Calculated properties

When an O atom (of a hydroxyl; neighbours Ga at 1.87 Å (which has 5 O), In at 2.10 Å (6 O); H at 0.995 Å; 1.0 Å from the defect) at interstitial H (charge +1; as a hydroxyl; nearest metals Ga at 2.3 Å, In at 2.6 Å, Ga at 2.6 Å, Zn at 2.7 Å and Ga at 2.9 Å) in amorphous InGaZnO$_{4}$ (a-InGaZnO$_{4}$) is calculated with r2SCAN with half a core hole (remark: such values missed their lab check; a learned potential made the glass), the oxygen K-edge absorption threshold shift ΔE relative to the same atom in the absence of the defect is 2.39 eV and the shift in the center of gravity of the O K-edge absorption relative to the same atom without the defect is 1.54 eV. When an O atom (neighbours Zn at 1.87 Å (which has 3 O), Zn at 2.06 Å (5 O), In at 2.09 Å (5 O), Zn at 2.13 Å (5 O); 2.45 Å from the defect) at an O vacancy (charge +2; the missing O was bonded to 1 In and 3 Zn; nearest metals Zn at 2.0 Å, Zn at 2.3 Å, In at 2.6 Å, Zn at 2.7 Å and Zn at 3.3 Å) in amorphous indium-zinc oxide (1:3 In:Zn) is calculated with r2SCAN with a full core hole (remark: such values missed their lab check; a learned potential made the glass), the oxygen K-edge absorption threshold shift ΔE relative to the same atom in the absence of the defect is 0.07 eV and the shift in the center of gravity of the O K-edge absorption relative to the same atom without the defect is 0.18 eV. We ran LAK with a full core hole on r2SCAN geometries on an O atom (neighbours Ga at 1.87 Å (which has 4 O), In at 2.17 Å (5 O), In at 2.17 Å (5 O); 2.91 Å from the defect) at an O vacancy (charge +2; the missing O was bonded to 1 In, 1 Ga and 2 Zn; nearest metals Zn at 2.3 Å, In at 2.7 Å, Zn at 2.7 Å, Ga at 2.9 Å and Ga at 3.3 Å) in amorphous In-Ga-Zn oxide (In:Ga:Zn = 3:1:2) (remark: such values missed their lab check; a learned potential made the glass) and found that its oxygen K-edge absorption threshold shift ΔE relative to the same atom in the absence of the defect is -0.13 eV and its shift in the center of gravity of the O K-edge absorption relative to the same atom without the defect is -0.28 eV. We ran r2SCAN with a full core hole on an O atom (neighbours Zn at 1.88 Å (which has 3 O), Ga at 1.97 Å (4 O), Zn at 2.04 Å (4 O), Zn at 2.07 Å (4 O); 2.38 Å from the defect) at an O vacancy (charge +2; the missing O was bonded to 1 Ga and 3 Zn; nearest metals Ga at 2.1 Å, Zn at 2.4 Å, Zn at 2.4 Å, Zn at 2.6 Å and Zn at 2.9 Å) in amorphous phase of In-Ga-Zn-O with 1:3:6 cation stoichiometry (remark: such values missed their lab check; a learned potential made the glass; includes a lasting rearrangement of the glass) and found that its oxygen K-edge absorption threshold shift ΔE relative to the same atom in the absence of the defect is 0.44 eV and its shift in the center of gravity of the O K-edge absorption relative to the same atom without the defect is -0.32 eV. We ran LAK with a full core hole on r2SCAN geometries on an O atom (neighbours Zn at 1.92 Å (which has 4 O), In at 2.03 Å (6 O), In at 2.13 Å (6 O); 3.4 Å from the defect) at an O vacancy (charge 0; the missing O was bonded to 2 In and 2 Zn; nearest metals In at 1.3 Å, In at 1.8 Å, Zn at 2.3 Å, Zn at 2.7 Å and Ga at 3.5 Å) in amorphous phase of In-Ga-Zn-O with 2:1:1 cation stoichiometry (remark: such values missed their lab check; a learned potential made the glass; includes a lasting rearrangement of the glass) and found that its oxygen K-edge absorption threshold shift ΔE relative to the same atom in the absence of the defect is -0.53 eV and its shift in the center of gravity of the O K-edge absorption relative to the same atom without the defect is -0.03 eV. We ran r2SCAN with half a core hole on an O atom (neighbours Ga at 1.92 Å (which has 4 O), Ga at 1.93 Å (4 O), In at 2.14 Å (5 O); 2.51 Å from the defect) at an O vacancy (charge +2; the missing O was bonded to 1 In and 3 Ga; nearest metals Ga at 2.2 Å, In at 2.3 Å, Ga at 2.5 Å, Ga at 2.6 Å and Ga at 3.0 Å) in amorphous phase of In-Ga-Zn-O with 1:3:2 cation stoichiometry (remark: such values missed their lab check; a learned potential made the glass) and found that its oxygen K-edge absorption threshold shift ΔE relative to the same atom in the absence of the defect is -0.44 eV and its shift in the center of gravity of the O K-edge absorption relative to the same atom without the defect is -0.06 eV. When an O atom (neighbours In at 2.09 Å (which has 5 O), In at 2.13 Å (4 O), Zn at 2.17 Å (4 O), In at 2.39 Å (5 O); 1.39 Å from the defect) at an O vacancy (charge +2; the missing O was bonded to 4 In; nearest metals In at 2.1 Å, In at 2.4 Å, In at 2.6 Å, In at 2.6 Å and Zn at 3.4 Å) in amorphous phase of In-Ga-Zn-O with 10:1:1 cation stoichiometry is calculated with r2SCAN with half a core hole (remark: such values missed their lab check; a learned potential made the glass), the oxygen K-edge absorption threshold shift ΔE relative to the same atom in the absence of the defect is 0.00 eV and the shift in the center of gravity of the O K-edge absorption relative to the same atom without the defect is -0.99 eV. When an O atom (of a hydroxyl; neighbours Zn at 2.05 Å (which has 4 O), In at 2.10 Å (6 O), In at 2.54 Å (6 O); H at 0.971 Å; 0.97 Å from the defect) at interstitial H (charge +1; as a hydroxyl; nearest metals Zn at 2.2 Å, Zn at 2.5 Å, In at 2.6 Å, In at 2.7 Å and Ga at 2.9 Å) in amorphous In-Ga-Zn oxide (In:Ga:Zn = 5:1:6) is calculated with r2SCAN with a full core hole (remark: such values missed their lab check; a learned potential made the glass), the oxygen K-edge absorption threshold shift ΔE relative to the same atom in the absence of the defect is 2.26 eV and the shift in the center of gravity of the O K-edge absorption relative to the same atom without the defect is 0.76 eV. When an O atom (neighbours Ga at 1.84 Å (which has 4 O), In at 2.10 Å (6 O), In at 2.17 Å (6 O); 2.51 Å from the defect) at an O vacancy (charge 0; the missing O was bonded to 1 In and 2 Ga; nearest metals Ga at 1.5 Å, In at 1.9 Å, Ga at 2.4 Å, Ga at 2.7 Å and Ga at 3.5 Å) in amorphous indium-gallium oxide (3:1 In:Ga) is calculated with LAK with a full core hole on r2SCAN geometries (remark: such values missed their lab check; a learned potential made the glass), the oxygen K-edge absorption threshold shift ΔE relative to the same atom in the absence of the defect is -0.40 eV and the shift in the center of gravity of the O K-edge absorption relative to the same atom without the defect is -0.33 eV. We ran r2SCAN with half a core hole on a hydroxyl's O at interstitial H (charge +1) in amorphous In-Ga-Zn oxide (In:Ga:Zn = 4:2:3) (remark: such values missed their lab check; a learned potential made the glass; some sites aren't minima in HSE06; some sites include a lasting rearrangement of the glass) and found that its mean change in the oxygen K-edge X-ray absorption onset energy of the same atom on introducing the defect (16 sites) is 1.99 eV, its O K-edge absorption onset shift relative to the same atom without the defect, minimum over 16 sites is 1.03 eV, its O K-edge absorption onset shift relative to the same atom without the defect, maximum over 16 sites is 2.49 eV, its spread (1 s.d.) of the X-ray absorption onset shift at the oxygen K edge among 16 sites is 0.44 eV, its avg. O K-edge XAS ΔE$_{onset}$ (3 sites bonded to 2 In + 1 Zn, ref. same atom without defect) is 1.64 eV and its avg. O K-edge XAS ΔE$_{onset}$ (6 sites bonded to 1 In + 2 Zn, ref. same atom without defect) is 2.26 eV. We ran LAK with a full core hole on r2SCAN geometries on an O atom (neighbours Ga at 1.92 Å (which has 4 O), In at 2.12 Å (5 O), In at 2.15 Å (5 O); 2.53 Å from the defect) at an O vacancy (charge 0; the missing O was bonded to 3 Ga; nearest metals Ga at 1.5 Å, Ga at 1.7 Å, Ga at 2.5 Å, In at 3.0 Å and Ga at 3.3 Å) in amorphous In-Ga oxide (In:Ga = 1:1) (remark: such values missed their lab check; a learned potential made the glass) and found that its oxygen K-edge absorption threshold shift ΔE relative to the same atom in the absence of the defect is 0.06 eV and its shift in the center of gravity of the O K-edge absorption relative to the same atom without the defect is -0.04 eV. When an O atom (of a hydroxyl; neighbours Ga at 2.03 Å (which has 5 O), Ga at 2.05 Å (5 O), Zn at 2.22 Å (5 O); H at 0.981 Å; 0.98 Å from the defect) at interstitial H (charge +1; as a hydroxyl; nearest metals Ga at 2.4 Å, Ga at 2.4 Å, Zn at 2.4 Å, Ga at 2.7 Å and Zn at 2.9 Å) in amorphous phase of In-Ga-Zn-O with 1:2:1 cation stoichiometry is calculated with r2SCAN with half a core hole (remark: such values missed their lab check; a learned potential made the glass), the oxygen K-edge absorption threshold shift ΔE relative to the same atom in the absence of the defect is 1.88 eV and the shift in the center of gravity of the O K-edge absorption relative to the same atom without the defect is 0.91 eV.